Computed values

When gallium-doped Si<sub>3</sub>Ge (P-4m2) containing 7.5×10²⁰ cm⁻³ of substitutional Ga_Ge (6.25% of that sublattice) (ordered alloy, neutral dopants in a periodic supercell, undoped r2SCAN lattice parameters, without SOC) is calculated with r²SCAN (remark: the same calculation in HSE06 missed its lab check), the hole optical effective mass is 0.345 m0 and the plasma energy E<sub>p</sub> without background dielectric screening is 1.74 eV. We ran TASK on r2SCAN geometries on 3C-SiC (F-43m) with Ga on 6.25% of the Si sites (3.0×10²¹ cm⁻³) (periodic array of neutral dopants, at the undoped r2SCAN lattice, no spin-orbit coupling) (remark: the same calculation in HSE06 missed its lab check) and found that its hole optical effective mass is 0.723 m0 and its plasma energy E<sub>p</sub> without background dielectric screening is 2.40 eV. When 1.56 at.% In-substituted Si (Fd-3m, impurity density 7.7×10²⁰ cm⁻³) (periodic neutral impurities, r2SCAN lattice of the undoped host, spin-orbit coupling neglected) is calculated with HSE06 on r2SCAN geometries (remark: this method missed its lab check), the hole optical effective mass is 0.381 m0 and the plasma energy E<sub>p</sub> without background dielectric screening is 1.67 eV. When Si (Fd-3m) with In on 1.85% of the Si sites (9.2×10²⁰ cm⁻³) (periodic array of neutral dopants, at the undoped r2SCAN lattice, no spin-orbit coupling) is calculated with r²SCAN (remark: the same calculation in HSE06 missed its lab check; the mass is rough, as the band is strongly mixed), the hole optical effective mass is 0.388 m0 and the plasma energy E<sub>p</sub> without background dielectric screening is 1.81 eV. When Ta-substituted 2H-MoS<sub>2</sub> (P63/mmc, 2% of Mo replaced, N_Ta = 3.7×10²⁰ cm⁻³) (bulk layered structure, periodically repeated neutral impurities, r2SCAN+rVV10 lattice of the pure host, spin-orbit coupling not included) is calculated with r2SCAN on r2SCAN+rVV10 geometries (remark: the same calculation in HSE06 missed its lab check), the hole optical effective mass is 0.804 m0 and the plasma energy E<sub>p</sub> without background dielectric screening is 0.795 eV. When cubic SiC (3C, F-43m) doped with 7.6×10²⁰ cm⁻³ Al (1.56% of the Si sites) (periodic neutral impurities, r2SCAN lattice of the undoped host, spin-orbit coupling neglected) is calculated with LAK on r2SCAN geometries (remark: the same calculation in HSE06 missed its lab check), the hole optical effective mass is 0.770 m0 and the plasma energy E<sub>p</sub> without background dielectric screening is 1.16 eV. We ran TASK on r2SCAN+rVV10 geometries on 2H-WSe2 (P63/mmc) with As on 1% of the Se sites (3.2×10²⁰ cm⁻³) (bulk layered crystal, periodic array of neutral dopants, at the undoped r2SCAN+rVV10 lattice, no spin-orbit coupling) (remark: the same calculation in HSE06 missed its lab check; the sampled k-points may miss some valleys) and found that its hole optical effective mass is 0.850 m0 and its plasma energy E<sub>p</sub> without background dielectric screening is 0.723 eV. We ran TASK on r2SCAN geometries on SiGe (F-43m) with In on 6.25% of the Si sites (1.5×10²¹ cm⁻³) (ordered alloy, periodic array of neutral dopants, at the undoped r2SCAN lattice, no spin-orbit coupling) (remark: the same calculation in HSE06 missed its lab check; the mass is rough, as the band is strongly mixed) and found that its hole optical effective mass is 0.331 m0 and its plasma energy E<sub>p</sub> without background dielectric screening is 2.47 eV. We ran r²SCAN on Si (Fd-3m) with Ga on 0.781% of the Si sites (3.9×10²⁰ cm⁻³) (periodic array of neutral dopants, at the undoped r2SCAN lattice, no spin-orbit coupling) (remark: the same calculation in HSE06 missed its lab check) and found that its hole optical effective mass is 0.355 m0 and its plasma energy E<sub>p</sub> without background dielectric screening is 1.23 eV. When 2H-WS2 (P63/mmc) with Ta on 3.12% of the W sites (5.7×10²⁰ cm⁻³) (bulk layered crystal, periodic array of neutral dopants, at the undoped r2SCAN+rVV10 lattice, no spin-orbit coupling) is calculated with r2SCAN on r2SCAN+rVV10 geometries (remark: the same calculation in HSE06 missed its lab check), the hole optical effective mass is 0.781 m0 and the plasma energy E<sub>p</sub> without background dielectric screening is 1.01 eV. When SiC (polytype 4H, P63mc) with 7.6×10²⁰ cm⁻³ of Ga impurities at 1.56% occupancy of the Si sublattice (periodically repeated neutral dopants, h site coordinated by 4 C, r2SCAN lattice constants of the pristine host, site symmetry 3m, no SOC) is calculated with HSE06 on r2SCAN geometries (remark: this method missed its lab check; another form is close in energy, and other methods may prefer it), the hole optical effective mass is 1.09 m0 and the plasma energy E<sub>p</sub> without background dielectric screening is 0.976 eV. When 2H-MoS<sub>2</sub> (P63/mmc) with 12.5% of the Mo atoms replaced by V (2.3×10²¹ cm⁻³) (bulk layered structure, periodically repeated neutral impurities, r2SCAN+rVV10 lattice of the pure host, spin-orbit coupling not included) is calculated with TASK on r2SCAN+rVV10 geometries (remark: the same calculation in HSE06 missed its lab check; the band is ill-defined at some k-points), the hole optical effective mass is 0.945 m0 and the plasma energy E<sub>p</sub> without background dielectric screening is 1.83 eV. We ran HSE06 on r2SCAN geometries on 4H-SiC (P63mc) with Ga on 2.08% of the Si sites (1.0×10²¹ cm⁻³) (periodic array of neutral dopants, site beside 4 C (hexagonal), at the undoped r2SCAN lattice, site symmetry 3m, no spin-orbit coupling) (remark: this method missed its lab check; another form is close in energy, and other methods may prefer it) and found that its hole optical effective mass is 1.08 m0 and its plasma energy E<sub>p</sub> without background dielectric screening is 1.13 eV. When 2H-WSe2 (P63/mmc) with As on 2.08% of the Se sites (6.7×10²⁰ cm⁻³) (bulk layered crystal, periodic array of neutral dopants, at the undoped r2SCAN+rVV10 lattice, no spin-orbit coupling) is calculated with LAK on r2SCAN+rVV10 geometries (remark: the same calculation in HSE06 missed its lab check; the sampled k-points may miss some valleys), the hole optical effective mass is 0.858 m0 and the plasma energy E<sub>p</sub> without background dielectric screening is 1.04 eV. We ran r²SCAN on SiGe (space group F-43m) doped with 8.7×10²⁰ cm⁻³ B occupying 3.7% of the Ge sublattice (ordered alloy, neutral dopants in a periodic supercell, undoped r2SCAN lattice parameters, without SOC) (remark: the same calculation in HSE06 missed its lab check) and found that its hole optical effective mass is 0.328 m0 and its plasma energy E<sub>p</sub> without background dielectric screening is 1.91 eV. We ran LAK on r2SCAN geometries on 4H-SiC (P63mc) with Al on 0.781% of the Si sites (3.8×10²⁰ cm⁻³) (periodic array of neutral dopants, site beside 4 C (hexagonal), at the undoped r2SCAN lattice, site symmetry 3m, no spin-orbit coupling) (remark: the same calculation in HSE06 missed its lab check; another form is close in energy, and other methods may prefer it; the mass is rough, as the band is strongly mixed) and found that its hole optical effective mass is 1.23 m0 and its plasma energy E<sub>p</sub> without background dielectric screening is 0.651 eV. When SiGe (space group F-43m) doped with 8.7×10²⁰ cm⁻³ Ga occupying 3.7% of the Si sublattice (ordered alloy, neutral dopants in a periodic supercell, undoped r2SCAN lattice parameters, without SOC) is calculated with r²SCAN (remark: the same calculation in HSE06 missed its lab check), the hole optical effective mass is 0.325 m0 and the plasma energy E<sub>p</sub> without background dielectric screening is 1.92 eV. We ran HSE06 on r2SCAN+rVV10 geometries on P-substituted 2H-WS<sub>2</sub> (P63/mmc, 1.56% of S replaced, N_P = 5.7×10²⁰ cm⁻³) (bulk layered structure, periodically repeated neutral impurities, r2SCAN+rVV10 lattice of the pure host, spin-orbit coupling not included) (remark: this method missed its lab check) and found that its hole optical effective mass is 0.726 m0 and its plasma energy E<sub>p</sub> without background dielectric screening is 1.04 eV. We ran r²SCAN on Si (Fd-3m) with Al on 0.463% of the Si sites (2.3×10²⁰ cm⁻³) (periodic array of neutral dopants, at the undoped r2SCAN lattice, no spin-orbit coupling) (remark: the same calculation in HSE06 missed its lab check) and found that its hole optical effective mass is 0.345 m0 and its plasma energy E<sub>p</sub> without background dielectric screening is 0.958 eV. We ran LAK on r2SCAN+rVV10 geometries on 2H-MoSe2 (P63/mmc) with As on 1.56% of the Se sites (5.0×10²⁰ cm⁻³) (bulk layered crystal, periodic array of neutral dopants, at the undoped r2SCAN+rVV10 lattice, no spin-orbit coupling) (remark: the same calculation in HSE06 missed its lab check; the sampled k-points may miss some valleys) and found that its hole optical effective mass is 1.06 m0 and its plasma energy E<sub>p</sub> without background dielectric screening is 0.810 eV. We ran r²SCAN on cubic SiC (3C, F-43m) with 6.25% of the silicon atoms replaced by aluminum (3.0×10²¹ cm⁻³) (periodic neutral impurities, r2SCAN lattice of the undoped host, spin-orbit coupling neglected) (remark: the same calculation in HSE06 missed its lab check) and found that its hole optical effective mass is 0.784 m0 and its plasma energy E<sub>p</sub> without background dielectric screening is 2.31 eV. We ran LAK on r2SCAN geometries on SiGe (space group F-43m) doped with In to 1.5×10²¹ cm⁻³ (6.25% substitution of Ge) (ordered alloy, neutral dopants in a periodic supercell, undoped r2SCAN lattice parameters, without SOC) (remark: the same calculation in HSE06 missed its lab check; the mass is rough, as the band is strongly mixed) and found that its hole optical effective mass is 0.371 m0 and its plasma energy E<sub>p</sub> without background dielectric screening is 2.33 eV. When 2H-WS2 (P63/mmc) with Nb on 2% of the W sites (3.7×10²⁰ cm⁻³) (bulk layered crystal, periodic array of neutral dopants, at the undoped r2SCAN+rVV10 lattice, no spin-orbit coupling) is calculated with LAK on r2SCAN+rVV10 geometries (remark: the same calculation in HSE06 missed its lab check), the hole optical effective mass is 0.703 m0 and the plasma energy E<sub>p</sub> without background dielectric screening is 0.850 eV. We ran LAK on r2SCAN geometries on 3C-SiC (F-43m) with Al on 3.7% of the Si sites (1.8×10²¹ cm⁻³) (periodic array of neutral dopants, at the undoped r2SCAN lattice, no spin-orbit coupling) (remark: the same calculation in HSE06 missed its lab check) and found that its hole optical effective mass is 0.795 m0 and its plasma energy E<sub>p</sub> without background dielectric screening is 1.76 eV. When InP (F-43m) with Si on 1.56% of the P sites (3.1×10²⁰ cm⁻³) (periodic array of neutral dopants, at the undoped r2SCAN+rVV10 lattice, no spin-orbit coupling) is calculated with LAK on r2SCAN geometries (remark: the same calculation in HSE06 missed its lab check; the mass is rough, as the band is strongly mixed), the hole optical effective mass is 0.619 m0 and the plasma energy E<sub>p</sub> without background dielectric screening is 0.826 eV. We ran r²SCAN on Si (Fd-3m) with B on 1.85% of the Si sites (9.2×10²⁰ cm⁻³) (periodic array of neutral dopants, at the undoped r2SCAN lattice, no spin-orbit coupling) (remark: the same calculation in HSE06 missed its lab check) and found that its hole optical effective mass is 0.373 m0 and its plasma energy E<sub>p</sub> without background dielectric screening is 1.84 eV. When V-substituted 2H-WS<sub>2</sub> (P63/mmc, 4.17% of W replaced, N_V = 7.7×10²⁰ cm⁻³) (bulk layered structure, periodically repeated neutral impurities, r2SCAN+rVV10 lattice of the pure host, spin-orbit coupling not included) is calculated with TASK on r2SCAN+rVV10 geometries (remark: the same calculation in HSE06 missed its lab check), the hole optical effective mass is 0.787 m0 and the plasma energy E<sub>p</sub> without background dielectric screening is 1.16 eV. When 4H-SiC (P63mc) with a substitutional B concentration of 3.0×10²¹/cm³ (6.25% of Si lattice sites) (periodically repeated neutral dopants, h site coordinated by 4 C, r2SCAN lattice constants of the pristine host, site symmetry 3m, no SOC) is calculated with HSE06 on r2SCAN geometries (remark: this method missed its lab check; another form is close in energy, and other methods may prefer it), the hole optical effective mass is 1.04 m0 and the plasma energy E<sub>p</sub> without background dielectric screening is 2.00 eV. When 2H-WSe2 (P63/mmc) with Nb on 12.5% of the W sites (2.0×10²¹ cm⁻³) (bulk layered crystal, periodic array of neutral dopants, at the undoped r2SCAN+rVV10 lattice, no spin-orbit coupling) is calculated with LAK on r2SCAN+rVV10 geometries (remark: the same calculation in HSE06 missed its lab check; the sampled k-points may miss some valleys), the hole optical effective mass is 0.930 m0 and the plasma energy E<sub>p</sub> without background dielectric screening is 1.73 eV. When the P-4m2 phase of Si<sub>3</sub>Ge in which indium substitutes for 4.17% of the silicon atoms (1.5×10²¹ dopants per cm³) (ordered alloy, periodic array of neutral dopants, site beside 2 Si and 2 Ge, at the undoped r2SCAN lattice, site symmetry mm2, no spin-orbit coupling) is calculated with LAK on r2SCAN geometries (remark: the same calculation in HSE06 missed its lab check; another form is close in energy, and other methods may prefer it; the band is ill-defined at some k-points; the mass is rough, as the band is strongly mixed), the hole optical effective mass is 0.403 m0 and the plasma energy E<sub>p</sub> without background dielectric screening is 2.27 eV. When Be-doped GaN (P63mc, 6.25% of Ga sites substituted, 2.7×10²¹ cm⁻³) (periodic neutral impurities, r2SCAN lattice of the undoped host, spin-orbit coupling neglected) is calculated with r²SCAN (remark: the same calculation in HSE06 missed its lab check), the hole optical effective mass is 1.51 m0 and the plasma energy E<sub>p</sub> without background dielectric screening is 1.58 eV. We ran HSE06 on r2SCAN geometries on silicon (space group Fd-3m) with a substitutional boron concentration of 1.5×10²¹ atoms/cm³ (3.12 at.%) (periodic neutral impurities, r2SCAN lattice of the undoped host, spin-orbit coupling neglected) (remark: this method missed its lab check) and found that its hole optical effective mass is 0.392 m0 and its plasma energy E<sub>p</sub> without background dielectric screening is 2.33 eV.